DFT results

crystal  space group  system  method  surface energy [J/m2]
Lu2ZrO5  Cmcm  (001) surface, 10.7 Å film  DFT-PBEsol  1.42
In5AsSb4  I-4  (100) surface, 20.3 Å film  DFT-PBEsol  0.57
NiPtFe  #5  (100) slab, 8.5 Å film  DFT (r2SCAN)  1.96
MgZn3O4  Cmcm  (100) surface, 7.8 Å film  rigid-ion Morse (force field)  2.92